{"compound": "C4H4CaO6", "space_group": "C2/c", "system": "S on O's site, site 8f at 0.1 0.46 0.8, in equilibrium with the phases into which the crystal would decompose", "method": "r2SCAN+rVV10 with HSE06 band edges", "defect formation energy at the valence band maximum (q = +1) [eV]": 0.06}
{"compound": "delafossite CuInO2", "space_group": "R-3m", "method": "GW (G0W0@r2SCAN)", "theoretical band gap [eV]": 1.78}
{"compound": "α-PbO2-type O2Sn", "system": "point defect V_Sn", "method": "r2SCAN with HSE06 band edges", "unpaired electron count at charge +4": 0.00, "unpaired electron count at charge +3": 1}
{"compound": "Ni12IrPt3", "space_group": "P4/mmm", "method": "r2SCAN+SOC", "magnetocrystalline anisotropy K [MJ/m³]": 1.96, "MAE [meV per magnetic atom]": 0.18, "magnetocrystalline anisotropy field μ₀H_A [T]": 6.6, "magnetic hardness parameter √(K/(μ₀M_s²))": 2.09, "theoretical limit of the magnetic energy product (BH)_max [kJ/m³]": 113}
{"compound": "Cd2OSe", "space_group": "I-42d", "system": "O vacancy, in the growth that favours it most", "method": "r2SCAN with HSE06 band edges", "remark": "further charges may be stable", "midgap formation energy [eV]": -0.41}
{"compound": "LaBiV2O8", "space_group": "I-4m2", "method": "r²SCAN", "rms thermal displacement of La atoms parallel to c at 298 K [Å]": 0.068, "rms vibrational amplitude of lanthanum in a direction perpendicular to c at 298 K [Å]": 0.082, "rms thermal displacement of Bi atoms parallel to c at 298 K [Å]": 0.088, "rms vibrational amplitude of bismuth in a direction perpendicular to c at 298 K [Å]": 0.116, "rms thermal displacement of V atoms parallel to c at 298 K [Å]": 0.062, "rms vibrational amplitude of vanadium in a direction perpendicular to c at 298 K [Å]": 0.086}
{"compound": "Ge2In3IrSr3", "space_group": "P-62m", "system": "Ir-193 Mossbauer data", "method": "r²SCAN", "Ir quadrupole splitting [mm/s]": -1.62, "electric field gradient Vzz at Ir [×10²¹ V/m²]": -10.5, "electric field gradient asymmetry η at the iridium nucleus": 0.00}
{"compound": "IrMn3Si", "space_group": "P213", "system": "Ir-193 Mossbauer data", "method": "r²SCAN", "Ir quadrupole splitting [mm/s]": 1.21, "electric field gradient Vzz at Ir [×10²¹ V/m²]": 7.51, "electric field gradient asymmetry η at the iridium nucleus": 0.50}
{"compound": "Ba2Pd3AuGe4", "space_group": "P-4m2", "method": "r²SCAN", "electric field gradient Vzz at Au [×10²¹ V/m²]": 10.2, "electric field gradient asymmetry η at the gold nucleus": 0.00}
{"compound": "tetragonal MgSiAs2(101)/tetragonal ZnSnP2(101) heterojunction, coincidence cell 2", "method": "r2SCAN+rVV10 with HSE06 band edges", "remark": "not checked against measurements", "valence band step from ZnSnP2 to MgSiAs2 [eV]": -0.15, "conduction band step from ZnSnP2 to MgSiAs2 [eV]": -0.11}
{"compound": "orthorhombic NiSi(001) on top of cubic In2O3(100)", "method": "r2SCAN+rVV10", "interface dipole Δ [eV]": -0.86}
{"compound": "HfIr3Sc2", "space_group": "P4/mmm", "method": "r²SCAN", "absolute value of eQV_zz/h at the hafnium nucleus [MHz]": 244, "frequency of the uppermost Hf NQR line [MHz]": 52.3}
{"compound": "Au2La5Sb", "space_group": "I4/mcm", "system": "Au-197 Mossbauer data", "method": "r²SCAN", "Au quadrupole splitting [mm/s]": 0.82, "electric field gradient Vzz at Au [×10²¹ V/m²]": 7.38, "electric field gradient asymmetry η at the gold nucleus": 0.56}
{"compound": "MnP-type AsFe", "space_group": "Pnma", "method": "r2SCAN+SOC", "local orbital moment on Fe for spin quantisation along the a axis [μ_B]": 0.055}
{"compound": "LaNiPt2", "space_group": "R-3m", "method": "r²SCAN", "electric field gradient Vzz at Pt [×10²¹ V/m²]": -26.5, "electric field gradient asymmetry η at the platinum nucleus": 0.15}
{"compound": "FeNi4", "space_group": "I4/m", "method": "r2SCAN+SOC", "Fe orbital moment for magnetization along the c axis [μ_B]": 0.055, "local orbital moment on Fe for spin quantisation along the a axis [μ_B]": 0.056}
{"compound": "B2Ir5La2Mg", "space_group": "P4/mbm", "method": "r²SCAN", "electric field gradient asymmetry η at the boron nucleus": 0.35}
{"compound": "KPuIrO6", "space_group": "Imma", "method": "r2SCAN+U", "electric field gradient Vzz at Ir [×10²¹ V/m²]": -10.1, "electric field gradient asymmetry η at the iridium nucleus": 0.12}
{"compound": "AuLaMgP2", "space_group": "P3m1", "method": "r²SCAN", "electric field gradient Vzz at Au [×10²¹ V/m²]": 13.9, "electric field gradient asymmetry η at the gold nucleus": 0.00, "absolute value of eQV_zz/h at the gold nucleus [MHz]": 184, "frequency of the uppermost Au NQR line [MHz]": 91.8}
{"compound": "AgAuCl4", "space_group": "C2/c", "system": "hole transport", "method": "HSE06+SOC", "(PF/τ)_max (300 K) [×10¹⁰ W/(m K² s)]": 14, "(PF/τ)_max (600 K) [×10¹⁰ W/(m K² s)]": 23, "(PF/τ)_max (900 K) [×10¹⁰ W/(m K² s)]": 26}
{"compound": "Mg3Nb2O8", "space_group": "Cmce", "system": "point defect Ti_Nb", "method": "r2SCAN with HSE06 band edges", "acceptor level (0/-) above Ev [eV]": 1.74, "acceptor level (0/-) below Ec [eV]": 4.37}
{"compound": "Ba2O6OsPb", "space_group": "P-1", "method": "r²SCAN", "electric field gradient Vzz at Os [×10²¹ V/m²]": -12.5, "electric field gradient asymmetry η at the osmium nucleus": 0.43, "absolute value of eQV_zz/h at the osmium nucleus [MHz]": 259, "frequency of the uppermost Os NQR line [MHz]": 134}
{"compound": "HfIrZn", "space_group": "Cmcm", "method": "r²SCAN", "absolute value of eQV_zz/h at the iridium nucleus [MHz]": 29.2, "frequency of the uppermost Ir NQR line [MHz]": 15.2}
{"compound": "LiPaIr", "space_group": "P4/nmm", "system": "193Ir Mössbauer spectrum", "method": "r²SCAN", "Ir quadrupole splitting [mm/s]": -8.16, "electric field gradient Vzz at Ir [×10²¹ V/m²]": -52.9, "electric field gradient asymmetry η at the iridium nucleus": 0.00}